Within r2SCAN+rVV10, one CO2 molecule in densified glassy SiO2 (most stable site in a single supercell, center 3.02 Å from the nearest unperturbed host atom, shortest guest–host distance d(O–O) = 2.68 Å, static) (remark: the glass is a bond-switching model) is found to have an atoms-in-molecules (AIM) net molecular charge of -0.02 e, a longest molecular bond length of 1.168 Å, a maximum displacement magnitude among the glass matrix atoms of 0.29 Å and an E_strain (glass) of 0.09 eV.
Within r2SCAN+rVV10, one Cl2 molecule in porous organosilicate glass (SiCOH) with a CH3:Si ratio of 2:3 (Si27C18O45H54 model) (at the saddle point of the hop through one cell's limiting aperture, centered 2.77 Å from the closest atom of the undeformed glass, nearest contact Cl–H 2.62 Å) (remark: the glass is a bond-switching model; for the intact gas, which may also react with the glass; a lower path may be missing; the top is approximate, as no saddle converged) is found to have an atoms-in-molecules (AIM) net molecular charge of -0.02 e, a bond distance within the molecule of 1.988 Å, a maximum displacement magnitude among the glass matrix atoms of 0.41 Å and an E_strain (glass) of 0.02 eV.
One H2 molecule in amorphous phase of Si4O5N2 (solute at rest in its lowest-energy site in one amorphous cell, centred 2.85 Å from the nearest atom of the solute-free host, minimum solute–host separation r(H–O) = 2.72 Å) was studied in r2SCAN+rVV10 (remark: a learned potential made the glass), where its atoms-in-molecules (AIM) net molecular charge equals 0.01 e, its bond distance within the molecule equals 0.746 Å, its maximum displacement magnitude among the glass matrix atoms equals 0.03 Å and its E_strain (glass) equals 0.00 eV.
One HF molecule in hydrogenated amorphous silicon carbonitride (SiCN:H) with 39% H (modelled as Si36N22C28H54) (at one cell's lowest site, centred 1.76 Å from the nearest atom of the undisturbed glass, closest contact H to N 1.41 Å, at rest) was studied in r2SCAN+rVV10 (remark: the glass is a bond-switching model; for the intact gas, which may also react with the glass), where its atoms-in-molecules (AIM) net molecular charge equals -0.14 e, its bond distance within the molecule equals 1.064 Å, its maximum displacement magnitude among the glass matrix atoms equals 0.99 Å and its E_strain (glass) equals 0.32 eV.
Within r2SCAN+rVV10, one HF molecule in Si32C16O48H32 model of organosilicate glass (SiCOH) in which one bridge in four is CH2 (transition-state structure in a ring of 9 Si, 1 C and 8 O atoms at the bottleneck of a single cell, with a closest contact of 1.57 Å (H–O), centered 2.17 Å from the nearest atom in the unperturbed amorphous network) (remark: the glass is a bond-switching model) is found to have an atoms-in-molecules (AIM) net molecular charge of -0.06 e, a bond distance within the molecule of 0.959 Å, a maximum displacement magnitude among the glass matrix atoms of 0.44 Å and an E_strain (glass) of 0.22 eV.